Calculated properties

LaGa2(0001) (P6/mmm) grown on BaCu2Se2(101) (Pnma) by r2SCAN+rVV10 => closest atomic contact across the interface 2.85 Å, interfacial dipole energy -0.636 eV
LiF(100) (Fm-3m) grown on SrBi2Ta2O9(100) (Cmc2_1) by r2SCAN+rVV10 => closest atomic contact across the interface 1.97 Å
P6/mmm YCu5(0001) on P-3m1 Mg3Sb2(01-11), fit 2 by r2SCAN+rVV10 => closest atomic contact across the interface 2.64 Å, interfacial dipole energy -0.562 eV
Fm-3m Co(100) on I41/amd TiO2(112) by r2SCAN+rVV10 => closest atomic contact across the interface 1.94 Å, interfacial dipole energy -0.882 eV
HgCdO2(11-1) (C2/m) grown on SiO2(01-11) (P3_221) by r2SCAN+rVV10 => closest atomic contact across the interface 1.65 Å
YMg(110) (Pm-3m) grown on GaN(110) (F-43m) by r2SCAN+rVV10 => closest atomic contact across the interface 2.06 Å, interfacial dipole energy -0.981 eV
Pt(111) (Fm-3m) grown on PbTi3O7(001) (P2_1/m) by r2SCAN+rVV10 => closest atomic contact across the interface 2.01 Å, interfacial dipole energy 1.41 eV
VN(100) (Fm-3m) grown on ZnSe(100) (F-43m) by r2SCAN+rVV10 => closest atomic contact across the interface 2.04 Å, interfacial dipole energy -0.684 eV
MgTi2O5(001) (Cmcm) grown on InF3(01-12) (R-3c) by r2SCAN+rVV10 => closest atomic contact across the interface 1.96 Å, interfacial dipole energy -3.99 eV
Ir2P(100) (Fm-3m) grown on Si(100) (Fd-3m) by r2SCAN+rVV10 => closest atomic contact across the interface 2.33 Å, interfacial dipole energy 0.244 eV
HfMo2(110) (Fd-3m) grown on MgO(100) (Fm-3m) by r2SCAN+rVV10 => closest atomic contact across the interface 2.20 Å, interfacial dipole energy 2.51 eV
Ag(111) (Fm-3m) grown on ZnF2(100) (P4_2/mnm), lattice match 2 by r2SCAN+rVV10 => closest atomic contact across the interface 2.48 Å, interfacial dipole energy -0.601 eV
PtSe2(0001) (P-3m1) grown on GaN(0001)A (P6_3mc) by r2SCAN+rVV10 => closest atomic contact across the interface 1.77 Å, interfacial dipole energy 0.458 eV
Fm-3m Ir(100) on I4mm BaSrTi2O6(110) [perovskite (100)] by r2SCAN+rVV10 => closest atomic contact across the interface 2.04 Å, interfacial dipole energy 1.17 eV
Ti2AlC(0001) (P6_3/mmc) grown on C(110) (Fd-3m), lattice match 4 by r2SCAN+rVV10 => closest atomic contact across the interface 1.99 Å
P63/mmc Ti(0001) on P63/mmc GaSe(0001) by r2SCAN+rVV10 => closest atomic contact across the interface 2.39 Å, interfacial dipole energy -0.518 eV
Al(110) (Fm-3m) grown on YSF(10-10) (P6_3/mmc) by r2SCAN+rVV10 => closest atomic contact across the interface 1.86 Å, interfacial dipole energy 0.373 eV
Fm-3m CoSi2(111) on Fd-3m C(111), fit 2 by r2SCAN+rVV10 => closest atomic contact across the interface 1.93 Å
Nb3Si(100) (P4_2/n) grown on Ba4Sb2O(001) (I4/mmm) by r2SCAN+rVV10 => closest atomic contact across the interface 2.88 Å, interfacial dipole energy 0.930 eV
In(101) (I4/mmm) grown on AlInAs2(112) (P-4m2) [zincblende (110)] by r2SCAN+rVV10 => closest atomic contact across the interface 2.70 Å, interfacial dipole energy -0.728 eV
MoSi2(110) (I4/mmm) grown on BN(0001) (P6_3/mmc) by r2SCAN+rVV10 => closest atomic contact across the interface 3.38 Å, interfacial dipole energy 0.712 eV
Al(100) (Fm-3m) grown on ScF3(100) (Pm-3m) by r2SCAN+rVV10 => closest atomic contact across the interface 1.78 Å, interfacial dipole energy -0.275 eV
ScSb(100) (Fm-3m) grown on AlN(10-10) (P6_3mc) by r2SCAN+rVV10 => closest atomic contact across the interface 2.14 Å, interfacial dipole energy 0.553 eV
Ag(110) (Fm-3m) grown on LaInO3(100) (Pnma) by r2SCAN+rVV10 => closest atomic contact across the interface 2.21 Å, interfacial dipole energy 0.0606 eV
Pm-3m FeCo(110) on Pm-3m BaZrO3(110), fit 2 by r2SCAN+rVV10 => closest atomic contact across the interface 2.11 Å, interfacial dipole energy 2.10 eV
P6/mmm LaGa2(0001) on Pnma BaBr2(001) by r2SCAN+rVV10 => closest atomic contact across the interface 3.07 Å, interfacial dipole energy 1.59 eV
F-43m ZnS(110) on Cmm2 V2MoO8(010) by r2SCAN+rVV10 => closest atomic contact across the interface 1.96 Å, interfacial dipole energy -0.602 eV
La2BiO2(103) (I4/mmm) grown on Rb2S(111) (Fm-3m) by r2SCAN+rVV10 => closest atomic contact across the interface 2.69 Å, interfacial dipole energy 2.56 eV
Au(100) (Fm-3m) grown on PbF4(001) (I4/mmm) by r2SCAN+rVV10 => closest atomic contact across the interface 2.30 Å, interfacial dipole energy -3.17 eV
YB6(110) (Pm-3m) grown on GeO2(110) (P4_2/mnm) by r2SCAN+rVV10 => closest atomic contact across the interface 1.47 Å, interfacial dipole energy -0.00780 eV
Ta2B(101) (I4/mcm) grown on Li2Te(111) (Fm-3m) by r2SCAN+rVV10 => closest atomic contact across the interface 2.22 Å, interfacial dipole energy 1.42 eV
I4/mmm ZrH2(101) on Fm-3m CdF2(111) by r2SCAN+rVV10 => closest atomic contact across the interface 2.11 Å, interfacial dipole energy -0.524 eV